Calculated properties

DFT-PBE gives a neutral missing Te atom (site 1 of 2) in a sheet of WTe2 (W-rich limit, 36-atom supercell) an E_form of 1.83 eV.